Simulation summary

YMg2Pt9 [P4/mmm]
functional: r²SCAN
reflectance (450 nm): 66 %
reflectance (550 nm): 59 %
reflectance (633 nm): 54 %
reflectance (650 nm): 55 %

TlSr(CO3)2 [C2/c]
functional: r²SCAN
colour CIELAB (L*): 32
colour CIELAB (a*): 18
colour CIELAB (b*): -10
colour CIELAB (C*): 20

NiMnIn2O6 [P21/c]
functional: r2SCAN+U
electrons per atom (filled shells, In 5p): 0.7
band centre from the valence band top (filled shells, In 5p): -3.94 eV
electrons per atom (filled shells, O 2p): 5.0
band centre from the valence band top (filled shells, O 2p): -3.03 eV

Ca-Co compound CaCo [R-3m]
functional: r2SCAN+rVV10
plasma frequency: 2.76 eV
rms Fermi velocity: 3.76 ×10⁵ m/s
resistivity times mean free path: 27.7 ×10⁻¹⁶ Ω m²
lowest plasma frequency: 0.37 eV
highest plasma frequency: 3.37 eV
resistivity times mean free path along best axis: 18.6 ×10⁻¹⁶ Ω m²